With GGA-PBEsol, we obtain for Al-substituted rutile TiO2 (8-f.u. supercell, 2 Al_Ti, 1 oxygen vacancy) (lowest-energy config. found, (101) film strained to match IrO2, s.g. P1, ideal rutile axes, monodomain, 0 K, const. strain) (remark: the same calculation in r2SCAN+rVV10 missed its lab check; undoped rutile TiO2 comes out much too soft) a static relative permittivity εr (lowest principal value) of 28.7, an intermediate principal static dielectric constant of 30.6 and a maximum principal static relative permittivity of 80.1.

With HSE06, we obtain for In on the Hf site (In_Hf) in baddeleyite-type HfO2 (spin-polarized, total moment 1 μB at charge state 0 and 0 μB at charge state -1) (remark: the same atoms are lower as another defect) a configuration coordinate displacement ΔQ for the 0/-1 transition of 3.14 amu^½ Å and a largest shift in atomic position between the relaxed 0 and -1 charge states of 0.23 Å.

Calculations on a Mo atom (in Cl4Mo; bonded to 4 Cl, and to 4 Al of the surface) of the adsorbed product of the step MoCl5 → MoCl4* + Cl* on bare Al(111) (coverage 0.91 per nm²) with r2SCAN ΔSCF on r2SCAN+rVV10 geometries (remark: its lab check passed, but had no case like this; its calibration, in a metal, may not carry over; the product may have lower forms; about the mean of a spin-split line; less sure for a transition metal in a compound) yield a Mo 3d5/2 binding energy (referenced to the Fermi level, calibrated to one measured line) of 227.87 eV.

Calculations on oxygen interstitial near the heterointerface of an amorphous Al2O3 film on amorphous InGaZn4O7 (depth of 2.5 Å in amorphous InGaZn4O7 from interface 2, 3 In neighbor(s) in charge state 0, 3 In neighbor(s) in charge state -2) with HSE06 (remark: one site in one model) yield a net spin polarization N↑ − N↓ in charge state -1 of 1 μB, a nearest-neighbor distance of the O atom, to In, charge state -1 of 2.07 Å, an IAO charge of the O atom, charge state -1 of -0.84 e and a largest Hirshfeld-projected spin on any one atom, an O atom, charge state -1 of 0.48 μB.

Calculations on an O atom (neighbours Ga at 1.81 Å (which has 4 O), Ga at 1.82 Å (4 O), Zn at 2.00 Å (4 O); 2.37 Å from the defect) at an O vacancy (charge +2; the missing O was bonded to 1 In, 1 Ga and 1 Zn; nearest metals Zn at 2.0 Å, In at 2.3 Å, Ga at 2.5 Å, Zn at 3.1 Å and In at 3.3 Å) in InGaZnO4 quenched into the amorphous state at 270 K ps⁻¹ with HSE06 on r2SCAN geometries (remark: such values missed their lab check; a learned potential made the glass) yield a ¹⁷O quadrupole coupling constant (C_Q) of 5.24 MHz and a ηQ of 0.53.

Calculations on the dissociative ionization channel Ag(allyl)(g) + e⁻ → Ag⁺(g) + allyl(g) + 2 e⁻ with CCSD(T)//ωB97X-D3(BJ) (remark: not checked against measurements) yield an Eth (thermochemical, 0 K) of 8.88 eV.

With RPBE, we obtain for an adsorbed antimony cluster of 6 atoms on the clean Ti-terminated TiN(111) surface (most stable configuration found, no reaction with the surface) (remark: the same calculation in r2SCAN+rVV10 missed its lab check; a larger cell may hold a lower, longer shape; the slab's magnetism may be an artefact) a binding energy per atom relative to free atoms (positive = bound) of 4.08 eV, a ΔE of fission into supported clusters of size 4 and 2 of -0.64 eV and a ΔE of fission into supported clusters of size 3 and 3 of -0.66 eV.

With r2SCAN-D4//ωB97X-D3(BJ), we obtain for the gas-phase dissociation Si(nPr)F3 → SiF3 + nPr (remark: not checked against measurements) a bond dissociation energy at 0 K of 3.86 eV.

Calculations on a Cl atom (bonded to Ta, and to Cu of the surface; one of 4 alike) of intact adsorbed TaCl5 on bare (111)-oriented copper surface (at a coverage of 1.14/nm²) with r2SCAN+rVV10 yield a length of the Cl–Ta bond of 2.42 Å, an adsorbate–substrate bond distance d(Cl–Cu) of 2.42 Å and a height relative to the topmost heavy atom of the surface before adsorption of 2.4 Å.

Calculations on water attack on cluster-modeled GaAs (Ga(OH)2(H2O)-AsH2) with Ga-As bond rupture in aqueous solution (pure-water hydrolysis, 6 explicit water molecules added) with LC-ωPBE-D3(BJ)/SMD//B3LYP-D4 (remark: this method missed its lab check; in ωB97M-V/SMD it lies below a neighboring minimum, so is no barrier from that side; includes the metal's uptake of water; the metal may hold too few waters) yield a Gibbs free energy of TS2 (Ga–As bond cleavage) relative to the separated reactants at 25 °C of -0.9 kJ/mol.

With r2SCAN-D4/SMD//B3LYP-D4, we obtain for the Si(OH)3-NH2 + H2O reaction in aqueous solution (Si–N cleavage, silicon nitride cluster model) (associative route in pure H₂O, 2 explicit waters in addition to the reactants) (remark: this method missed its lab check; ωB97M-V's Si-N barriers are far below those from measured etch rates) a Gibbs free energy barrier at 25 °C (largest rise from the reactants or any preceding minimum) of 38.3 kJ/mol and a base-10 logarithm of the per-bond Eyring rate (s⁻¹) in neat water at 25 °C of 6.1.

Calculations on the Al–vacancy complex (Al_Si–V_N) in β-Si3N4 (space group P63/m, No. 176) (charge -1, spin 1/2, on the N site with 3 Si at a mean 1.73 Å, about Cs symmetry, nucleus: N with 3 Si at 1.72 to 1.75 Å, 4.55 Å from the atom with the most spin) with HSE06 yield a ¹⁴N A-tensor eigenvalue of smallest magnitude of 25.8 MHz, an intermediate-magnitude principal value of the ¹⁴N hyperfine tensor of 26.2 MHz, a largest-magnitude principal value of the ¹⁴N hyperfine tensor of 38.6 MHz and a core spin-polarisation contribution to the ¹⁴N Fermi contact term of -3.70 MHz.